Simulation summary

With r²SCAN+rVV10 with HSE06 band edges, we obtain for Sm2O2S(0001) on top of WSe2(0001) (remark: 4f levels left out) a valence band discontinuity ΔE_v (positive if higher in the film) of -0.956 eV and a conduction band discontinuity ΔE_c (positive if higher in the film) of 1.56 eV.
Calculations on Na(110) on a KErS2(0001) substrate, coincidence cell 4 with r²SCAN+rVV10 yield a closest atomic contact across the interface of 2.68 Å and an interfacial dipole energy of 2.12 eV.
Calculations on the Ti(0001)/1L-PbI2 junction with r²SCAN+rVV10 (remark: the sheet didn't stay whole) yield a W_ad (unrelaxed) of 2.90 J/m^2, an interlayer distance of 2.26 Å, a contact work function of 4.53 eV and a sheet-induced vacuum level shift of 0.0353 eV.
With r²SCAN+rVV10, we obtain for Fm-3m ZrN(100) on Pnma NiSi(001) a work of separation of 2.26 J/m^2, a closest atomic contact across the interface of 1.87 Å and a ΔΦ (film relative to the substrate) of -2.43 eV.
Calculations on Rb2PtS2(011) on a Cu2CdSiTe4(103) substrate with r²SCAN+rVV10 yield a work of separation of 0.525 J/m^2, a closest atomic contact across the interface of 2.20 Å and an interfacial dipole energy of -1.69 eV.
With r²SCAN+rVV10, we obtain for In(101) on Zr-ended SrZrO3(010) (orthorhombic perovskite structure) (remark: this method failed a lab check: a work of adhesion's change between two substrates) a work of separation of 0.720 J/m^2, a W_ad (capped at 2γ_metal) of 0.723 J/m^2 and a contact angle of 66.4 deg.
Calculations on YZn(110) on a CuBSe2(101) substrate, coincidence cell 2 with r²SCAN+rVV10 (remark: this method failed a lab check: work of separation) yield a work of separation of 1.99 J/m^2.
Calculations on Hf(0001) on a Ti2GaC(0001) substrate with r²SCAN+rVV10 yield a work of separation of 4.54 J/m^2, a closest atomic contact across the interface of 3.12 Å and a ΔΦ (film relative to the substrate) of -0.0883 eV.
With r²SCAN+rVV10, we obtain for Fm-3m Pt(111) on P-3m1 BaMg2P2(0001) a closest atomic contact across the interface of 2.43 Å and an interfacial dipole energy of 2.79 eV.
With r²SCAN+rVV10, we obtain for P213 RuGe(110) on Fm-3m HfO2(110) a work of separation of 1.56 J/m^2, a closest atomic contact across the interface of 1.84 Å and an interfacial dipole energy of 1.65 eV.
With r²SCAN+rVV10, we obtain for NiAl(110) on an Ag3AsSe3(11-20) substrate a closest atomic contact across the interface of 2.37 Å and an interfacial dipole energy of 0.135 eV.
With a dielectric-dependent hybrid + spin-orbit coupling, we obtain for a SrSnO3/PbZrO3 heterostructure (substrate: SrSnO3(001)) a valence band discontinuity ΔE_v (positive if higher in the first layer) of -1.43 eV, a calculated band gap of the first layer of 4.28 eV and a calculated band gap of the second layer of 3.39 eV.
Calculations on F-43m GaAs(110) on P63/m Si3N4(10-10) with r²SCAN+rVV10 yield a work of separation of 1.64 J/m^2, a closest atomic contact across the interface of 1.89 Å and an interfacial dipole energy of -1.34 eV.
Calculations on tetragonal ZrO2(100) on a PdS(101) substrate with r²SCAN+rVV10 yield a work of separation of 1.18 J/m^2, a closest atomic contact across the interface of 2.05 Å and an interfacial dipole energy of -0.979 eV.
With r²SCAN+rVV10 with HSE06 band edges, we obtain for Na2Te(111) on top of hexagonal MoTe2(0001) a valence band discontinuity ΔE_v (positive if higher in the film) of 0.104 eV and a conduction band discontinuity ΔE_c (positive if higher in the film) of 1.62 eV.
Calculations on LaRu2(111) on a hexagonal MoS2(0001) substrate with r²SCAN+rVV10 yield a closest atomic contact across the interface of 2.62 Å and an interfacial dipole energy of -1.85 eV.
Calculations on Fm-3m Cu(110) on I4/mcm W5Si3(110) with r²SCAN+rVV10 yield a work of separation of 4.31 J/m^2, a closest atomic contact across the interface of 2.30 Å and a ΔΦ (film relative to the substrate) of -0.199 eV.
Calculations on a Ga0.625In0.375P/GaP0.25As0.75 heterostructure (substrate: GaAs(001)) with HSE06 + spin-orbit coupling yield a conduction band discontinuity ΔE_c (positive if higher in the second layer) of -0.0880 eV, a valence band discontinuity ΔE_v (positive if higher in the first layer) of -0.357 eV, a calculated band gap of the first layer of 1.95 eV and a calculated band gap of the second layer of 1.51 eV.
With r²SCAN+rVV10, we obtain for PaAs(100) on a Ga2AsP(001) [zincblende (100)] substrate (remark: this method failed a lab check: work of separation) a work of separation of 1.78 J/m^2.
Calculations on monolayer MoSSe (Se side down) on PdBi2 with r²SCAN+rVV10 yield a W_ad (unrelaxed) of 0.346 J/m^2, an interlayer distance of 3.55 Å, a contact work function of 3.81 eV and a sheet-induced vacuum level shift of 1.07 eV.
With HSE06 + spin-orbit coupling, we obtain for a Ge/In0.125Ga0.875As0.125P0.625Sb0.25 heterostructure (substrate: Ge(110)) (remark: this method failed a lab check: barrier for electrons) a conduction band discontinuity ΔE_c (positive if higher in the second layer) of 0.297 eV.
With r²SCAN+rVV10, we obtain for ZrTe(10-10) on a ZnAl2O4(110) substrate a closest atomic contact across the interface of 2.29 Å and an interfacial dipole energy of 0.116 eV.
With r²SCAN+rVV10, we obtain for ZrGe2(021) on a Sb2Te3(0001) substrate a closest atomic contact across the interface of 2.86 Å and an interfacial dipole energy of 0.286 eV.
With r²SCAN+rVV10 with HSE06 band edges, we obtain for a Bi(01-12)/CaSO4(001) Schottky contact (remark: this method failed a lab check: a barrier's change between two metals on one substrate) a Schottky barrier Φ_n of 3.61 eV and a Schottky barrier Φ_p of 4.61 eV.